H/Si(001)-(2×1), H-covered everywhere but the reaction site, reaction SiHCl3(g) → SiHCl2* + Cl* (dissociative adsorption; SiHCl2 goes to the C atom and Cl to the Si atom) at the two atoms of one dimer (bare Si and bare C), surface supercell of 2.36 nm² | ωB97M-V//r2SCAN+rVV10 (remark: not checked against measurements) | adsorption energy of the reactant before it reacts (negative values mean binding): -0.51 eV | reaction energy from separated reactants to product: -2.82 eV
BHCl* dissociation to BH* + Cl* at the (211) surface of rhodium | optB88-vdW//rev-vdW-DF2 (remark: not checked against measurements) | reaction energy with each species adsorbed separately: -0.69 eV
isolated slab with 4 metal-atom layers built from bulk Fm-3m HfO2 in the (111) orientation, bare slab, symmetry preserved | r2SCAN+rVV10 (remark: not checked against measurements; keeps its phase only while its symmetry is held) | mean surface M–(μ_3-O) bond distance: 2.20 Å | average Bader charge on surface O atoms bonded to 3 cations: -1.35 e | mean surface M–(μ_4-O) bond distance: 2.17 Å | average Bader charge on surface O atoms bonded to 4 cations: -1.35 e
interstitial H in amorphous In-Zn oxide (In:Zn = 2:1), 168-atom sample no. 6 | r2SCAN + transition-state theory (remark: a learned potential made the glass; the activation energy is too high, to judge by measurements) | log₁₀(D / cm² s⁻¹) in charge state +1 at 100 °C: -15.3 | log₁₀(D / cm² s⁻¹) in charge state +1 at 200 °C: -12.4 | log₁₀(D / cm² s⁻¹) in charge state +1 at 300 °C: -10.6 | log₁₀(D / cm² s⁻¹) in charge state +1 at 400 °C: -9.3
H-loss channel forming Nb(O)H2⁻ in DEA to gaseous Nb(O)H3 | PBE0-D3(BJ)//ωB97X-D3(BJ) (remark: not checked against measurements) | thermochemical reaction threshold ΔE(0 K): 1.29 eV
gas-phase dissociative electron attachment e⁻ + InMe(NEtMe) → InMe⁻ + NEtMe | r2SCAN-D4//ωB97X-D3(BJ) (remark: not checked against measurements) | thermochemical reaction threshold ΔE(0 K): 0.77 eV
β-trisilicon tetranitride, vanadium replacing Si, lowest-energy configuration for each charge state | DFT-r2SCAN (remark: not checked against measurements) | relaxation volume (charge state -1, electron reservoir at the VBM): 8.5 Å^3 | relaxation volume (charge state -1, electron reservoir at the CBM): 6.2 Å^3
gas-phase dissociative electron attachment e⁻ + SeHPh → SePh⁻ + H | PBE0-D3(BJ)//ωB97X-D3(BJ) (remark: not checked against measurements) | thermochemical reaction threshold ΔE(0 K): 0.78 eV
non-crystalline In–Ga–Zn oxide with [In]:[Ga]:[Zn] = 1:3:6, Zn atom (bonded to 4 O; 3.49 Å from the defect) at an O vacancy holding two H (charge 0; as two H on metals; the missing O was bonded to 1 In, 1 Ga and 2 Zn; nearest metals Ga at 1.8 Å, Zn at 1.8 Å, Zn at 2.5 Å, In at 2.9 Å and Zn at 3.5 Å) | LAK on r2SCAN geometries (remark: such values missed their lab check; a learned potential made the glass; includes a lasting rearrangement of the glass) | ⁶⁷Zn quadrupolar coupling constant C_Q: -16.2 MHz
a-SiO2 (4.1 OH/nm²), inhibitor layer of aniline (bound by aniline + OH* → C6H6N* + H2O), supercell area of 1.45 nm² | r2SCAN+rVV10 (remark: this method missed its lab check on layers' densities and losses; one patch of a glass that a learned potential made; the slab has a lower form; this layer may not form) | differential adsorption reaction energy per molecule, 0 → 0.7 molecules/nm² (negative = exothermic): 0.11 eV | differential adsorption reaction energy per molecule, 0.7 → 1.4 molecules/nm² (negative = exothermic): 0.14 eV | differential adsorption reaction energy per molecule, 1.4 → 2.1 molecules/nm² (negative = exothermic): 0.16 eV | differential adsorption reaction energy per molecule, 2.1 → 2.8 molecules/nm² (negative = exothermic): 0.30 eV
CH3CHCH adsorbate on (021)-oriented C49 TiSi2 terminated by its Si plane (lattice constants a < c < b) | optB88-vdW//rev-vdW-DF2 (remark: the same calculation in rev-vdW-DF2 missed its lab check) | E_f (vs. CH4(g), H2(g)): 1.90 eV
free-standing ZrO2 slab (parent phase: antipolar orthorhombic Pbca, orientation: (100), cation layers: 6), 2 adsorbed HF per face per 27 Å² surface unit cell, indices based on a 10.1 × 5.3 × 5.1 Å unit cell | HSE06 on r2SCAN+rVV10 geometries (remark: this method missed its lab check; sensitive to the arrangement of H; the k-mesh can miss a band edge) | depth of the bulk valence band maximum below the average of the two surface vacuum levels: 8.89 eV
a bilayer of α-In2Se3-type In2S3 (fourfold side down) with its upper layer shifted 1/6 of the cell's long diagonal from AbBcA AbBcA stacking, sites lettered from the bottom, anions in capitals, AbBcA BcCaB is at 1/3 | r2SCAN+rVV10 (remark: not checked against measurements; rough, as the gap is nearly or fully closed; a layer's own planes slip at some shifts, so it may keep its form only by symmetry) | energy relative to AbBcA BcCaB stacking: 52.22 meV per unit cell | van der Waals gap (distance between facing atomic planes): 3.337 Å | out-of-plane potential difference (top minus bottom, in vacuum): -3146.9 mV
rock-salt magnesium monoxide, C_O, charge +2, spin 1, about C2v symmetry, nucleus: O with 1 C at 1.39 Å and 4 Mg at 1.96 to 2.38 Å, 1.39 Å from the atom with the most spin | DFT-HSE06 (remark: this charge is never the stable one) | l = 1 component of the spin population in the atom's PAW sphere: 0.186 electrons
wurtzite AlN with Mg on 12.5% of the cation sites and Hf on 12.5% of the cation sites, with the dopants filling whole columns along c, stress-free, Al36Mg6Hf6N48 cell | DFT-HSE06 | longitudinal acoustic velocity along c (open circuit): 8.56 km/s
interstitial O2 molecule in a-GaZnO with Ga:Zn = 2:1, next to a void, where at charge 0 it settles as molecular O2 in the triplet state, one O lacking metal bonds and the other forming a 2.49 Å bond to Zn | HISS (remark: a learned potential made the glass; not checked against measurements, and a related check on crystals missed; one site in one model) | charge-state transition level (0/2-) under the CBM: 1.95 eV | charge-state transition level (0/-) under the CBM: 2.04 eV | charge-state transition level (-/2-) under the CBM: 1.86 eV
breaking of the Ge-O bond in a cluster model of GeO2, Ge(OH)3-OGe(OH)3, on reaction with HF2⁻ in the aqueous phase, plus 3 explicit H2O, etchant conc. 1 M, proceeding associatively | ωB97M-V/SMD//B3LYP-D4 (remark: this method missed its lab check) | relative Gibbs energy of the pre-reactive complex (25 °C, separated reactants as zero): -2.8 kJ mol⁻¹ | free energy of the Ge–F bond-forming transition state TS1 relative to the isolated reactants at 25 °C: 12.6 kJ mol⁻¹ | relative Gibbs energy of intermediate 1 (adduct, 25 °C, separated reactants = 0): 6.9 kJ mol⁻¹ | relative free energy of the second transition structure (H transfer) at 25 °C, with the sum of the isolated reactants set to zero: 11.0 kJ mol⁻¹ | free energy of intermediate 2 (an adduct) with respect to the isolated reactants at 25 °C: 10.5 kJ mol⁻¹ | Gibbs free energy of TS3 (Ge-O bond cleavage) relative to the separated reactants at 25 °C: 18.9 kJ mol⁻¹
a free-standing (111) film of 5 cation layers cut from polar orthorhombic (Pca21) Hf0.5Zr0.5O2, polar axis c, Hf and Zr in alternate planes, with 1 HCl taken up on each face per 45 Å² cell | r2SCAN+rVV10 (remark: not checked against measurements) | average metal–oxygen bond distance for O bonded to 4 cations at the negatively poled surface: 2.19 Å | average partial charge (Bader) of O with cation coordination number 4 at the negative polar surface: -1.33 e | average bond length of OH coordinated to 2 cations on the negatively polarized surface: 2.15 Å | avg. Bader partial charge of OH (bound to 2 cations, negative polar surface): -0.69 e
F on O's site in amorphous In-Ga-Zn oxide (In:Ga:Zn = 1:2:1), mean over sites | DFT-HSE06 (remark: a learned potential made the glass; not checked against measurements; the sites that gave a value needn't be typical) | ΔE for filling V_O with ½F2 (q = 0 → +1, E_F = E_CBM, negative if favorable): -4.31 eV | ΔE for filling V_O with ½F2 (q = +2 → +1, E_F = E_CBM, negative if favorable): -4.65 eV
appearance of F⁺ from gaseous PHF under electron impact (co-products: PH + 2 e⁻) | CCSD(T)//ωB97X-D3(BJ) (remark: not checked against measurements) | thermochemical reaction threshold ΔE(0 K): 21.96 eV
one Mg atom on free-standing monolayer h-BN with a 21.8° tilt boundary of pentagons and heptagons, with N-N bonds | rev-vdW-DF2 on r2SCAN+rVV10 geometries (remark: the same calculation in r2SCAN+rVV10 missed its lab check) | E_b at the lowest-energy site, relative to the free atom (positive = bound): 0.16 eV | relative energy of the deepest site (zero: adatom on pristine sheet): -0.01 eV
gas-phase reaction In(NEt2)3 → InH(NEt2)2 + EtN=CHMe | ωB97M-V//PBE0-D3(BJ) (remark: not checked against measurements) | molar enthalpy of reaction, Δ_rH_m, at 298 K: 74.7 kJ mol⁻¹ | ΔG_rxn at 298 K and 1 bar: 15 kJ mol⁻¹ | ΔG_rxn at 500 K and 1 bar: -29 kJ mol⁻¹ | ΔG_rxn at 700 K and 1 bar: -73 kJ mol⁻¹
H2 adsorbed on the clean β-Ga2O3(010) surface, molecular adsorption, coverage 0.73 nm⁻² | ωB97M-V//r2SCAN+rVV10 (remark: the surface is metastable, as it has a lower form; at best metastable, as a reacted form is lower in r2SCAN+rVV10) | adsorption energy (negative if bound): -0.25 eV
gas-phase reaction InMe3(thf) → InMe3 + THF, thf: tetrahydrofuran | a collision-limit estimate on PBE0-D3(BJ) (remark: not checked against measurements) | log10(k∞,max/s⁻¹) at 200 °C: 12.5
SnF4 adsorbed on hydroxylated α-Al2O3(0001), with 15.3 bridging OH per nm², coverage 0.73 per nm², intact | rev-vdW-DF2//r2SCAN+rVV10 (remark: not checked against measurements; at best metastable, as a reacted form is lower in r2SCAN+rVV10; a bond of the surface opens) | adsorption energy (negative if bound): -1.96 eV
cubic aluminum monophosphide, Sn_P, 1E20 defects/cc, defect charge -1, free-carrier scattering off | r2SCAN + T-matrix and Boltzmann transport (remark: this method missed its lab check on dopants that give free carriers; the defect's scattering is probably a little low) | reduction in lattice thermal conductivity at 300 K: 60 % | thermal resistivity increment ΔW (300 K): 14 m K/kW
CsCl-type NiAl polycrystalline interconnect with a 1 nm dielectric liner, trench twice as deep as wide, 295 K, diffuse walls, grain length a third of the conductor's width | r2SCAN + a Boltzmann-Landauer line model (remark: not checked against measurements; some of the line model's inputs missed their lab checks; the grain boundaries' resistance may not be converged; the grain boundaries' resistance may depend on the cell) | line resistance per unit length at 12 nm trench width: 1460 Ω/μm
gaseous SbI, name: antimony monoiodide | r2SCAN-D4//ωB97X-D3(BJ) (remark: not checked against measurements) | vertical ionization energy: 8.04 eV | first adiabatic ionization energy: 8.06 eV | adiabatic electron affinity (EA_a): 1.59 eV
a single W adatom on Cu(110) | r2SCAN+rVV10 (remark: the adatom is metastable, as it's lower once it enters or rearranges the surface; functionals disagree on its spin) | nearest-neighbour distance to Cu at the preferred adsorption site: 2.48 Å | adsorption height at the most stable site, measured from the clean surface's topmost atom: 1.21 Å | Bader charge at the preferred adsorption site: 0.30 e | absolute Hirshfeld spin moment of the adatom at its most stable site: 2.78 μB
hydrogen interstitial close to the amorphous Al2O3/amorphous InGaZn4O7 interface, within amorphous Al2O3, 1.5 Å off interface 2, attached to 1 O in charge state q = +1, to 2 Al in charge state q = -1 | DFT-HSE06 (remark: one site in one model; its depth differs with its charge) | integrated spin density in charge state +1: 0.00 μB | minimum bond length at the H atom (H–O bond), charge state +1: 0.964 Å | IAO charge of the H atom, charge state +1: 0.40 e
O-deficient, Al-doped monoclinic HfO2 (P21/c), 6.25% of cation sites holding Al and 1.56% of O sites empty for charge neutrality, epitaxially strained to the (111) plane of the polar phase at +2% biaxial strain, in its own lowest-energy orientation, single Hf30Al2O63 SQS | HSE06 on r2SCAN+rVV10 geometries (remark: not checked against measurements) | relative energy (polar Pca2_1 film = 0): 15.1 meV per formula unit
amorphous In2O3, O atom (of those within 4 Å) whose 1s level changes most at an O vacancy (charge +2) | HSE06 ΔSCF on r2SCAN geometries (remark: not checked against measurements; a learned potential made the glass; without the cell's charged background, about 0.2 eV higher per unit of positive charge; some sites aren't minima in HSE06; some sites include a lasting rearrangement of the glass) | mean O 1s core-level binding-energy shift over 16 sites (relative to the O mean in the defect-free film): 0.34 eV | O 1s core-level binding energy shift relative to the O average in the defect-free film (minimum over 16 sites): -0.57 eV | O 1s binding energy minus its mean over O atoms in the defect-free film, highest of 16 sites: 1.10 eV | ΔE_B(O 1s) relative to the O average in the defect-free film (mean of the 9 sites coordinated to 3 In): 0.10 eV | ΔE_B(O 1s) relative to the O average in the defect-free film (mean of the 7 sites coordinated to 4 In): 0.64 eV